RuNi5 intermetallic (Amm2), +1.2% biaxial strain in the (010) plane
functional: r²SCAN
remark: doubtful
ΔE vs. the undeformed cell: 3.759 meV/atom
mean in-plane normal stress in the tension-positive convention: 4.624 GPa

SrMgLiSi2 (P42/mmc), on the lattice of SrMgZnSi2
functional: HSE
density of states within about 0.2 eV of the Fermi energy: 0.184 states/eV per atom